First-principles data

Sn3GeTe4 in R3m, no. 160, ε_biax = +2.4% in the (10-10) plane, all other strains zero by PET-OMat-S (machine-learned potential) => energy relative to the unstrained cell 7.157 meV/atom, mean in-plane stress, positive in tension 1.394 GPa
RuAl2 in I4/mmm, no. 139, uniaxial strain ∥ [100]: -1% by SevenNet-0 (machine-learned potential) => energy relative to the unstrained cell 0.422 meV/atom, uniaxial stress, positive in tension -0.964 GPa
Li3Ti8O16 in P-4m2, no. 115, uniaxial strain ∥ [001]: +1.5% by CHGNet 0.3.0 (machine-learned potential) => energy relative to the unstrained cell 0.532 meV/atom, uniaxial stress, positive in tension 0.942 GPa
Pt2AuAg in P2/m, no. 10, (001) plane strained biaxially by +1.5% by EAM (force field) => energy relative to the unstrained cell 5.364 meV/atom, mean in-plane stress, positive in tension 3.535 GPa
In2TeS in Fmmm, no. 69, (100) plane strained biaxially by -1% by r²SCAN => energy relative to the unstrained cell 0.899 meV/atom, mean in-plane stress, positive in tension -0.453 GPa
Sc4InAl2GaN8 in P2/m, no. 10, uniaxial strain ∥ [010]: +2% by PET-MAD-S 1.6+D3(BJ) (machine-learned potential) => energy relative to the unstrained cell 4.929 meV/atom, uniaxial stress, positive in tension 7.615 GPa
ScGe2SbTe5 in P3m1, no. 156, uniaxial strain ∥ [1-100]: -0.5% by rev-vdW-DF2 => energy relative to the unstrained cell 0.160 meV/atom, uniaxial stress, positive in tension -0.328 GPa
Sn4Se3S in Pm-3m, no. 221, (111) plane strained biaxially by +3.6% by PBE (remark: doubtful) => energy relative to the unstrained cell 15.89 meV/atom
TiNiAl2 in I4/mmm, no. 139, uniaxial strain ∥ [001]: +4.5% by MEAM (force field) (remark: doubtful: it relaxed to a cell whose proportions differ from the given one's by over 8%) => energy relative to the unstrained cell 3.043 meV/atom, uniaxial stress, positive in tension 1.116 GPa
barium titanate (BaTiO3) in Amm2, no. 38, ε_biax = +2.4% in the (100) plane, all other strains zero by rigid-ion Morse (force field) (remark: doubtful) => energy relative to the unstrained cell 15.20 meV/atom, mean in-plane stress, positive in tension 7.410 GPa
HfSTe, ultrathin sheet, -1% equibiaxial in-plane strain by MACE-MPA-0 (machine-learned potential) => energy relative to the unstrained cell 1.655 meV/atom, mean in-plane stress, positive in tension -0.639 N/m
NaLi2CuO2 in I4mm, +3% biaxial strain in the (001) plane, other dimensions held by SevenNet-l3i5 (machine-learned potential) => energy relative to the unstrained cell 8.101 meV/atom, mean in-plane stress, positive in tension 3.336 GPa
MgScAlO4 in R3m, no. 160, (0001) plane strained biaxially by +1% by PBEsol => energy relative to the unstrained cell 2.020 meV/atom, mean in-plane stress, positive in tension 2.931 GPa
AgInAu2Sn in P3m1, no. 156, (10-10) plane strained biaxially by -1.2% by PBE (remark: doubtful) => energy relative to the unstrained cell 0.220 meV/atom
La2Y2N3F3 in Pm, +1.6% uniaxial strain along [001], other dimensions held by SevenNet-0 (machine-learned potential) => energy relative to the unstrained cell 1.543 meV/atom, uniaxial stress, positive in tension 1.747 GPa
KFeSe2 in C2/c, no. 15, ε_biax = +3% in the (001) plane, all other strains zero by PET-OMat-S (machine-learned potential) (remark: not the ground state) => energy relative to the unstrained cell 4.600 meV/atom, mean in-plane stress, positive in tension 0.799 GPa